Within HSE06 on r²SCAN geometries, decohesion at a (100) layer of germanium atoms substituting for silicon in Si [Fd-3m] (Γ_Ge = 1.69 nm⁻² (1 per 4 primitive 2D cells), cell charge q = 0, cleaved between atomic planes spaced by 1.36 Å) (remark: not checked against measurements) is found to have a relaxed ΔW_sep per Ge atom (bulk-to-surface E_seg, negative if embrittling) of -0.37 eV, a relative change in relaxed cleavage energy compared with the pristine crystal of -3.5 % and an ideal work of separation to form two relaxed surfaces of 2.77 J m-2.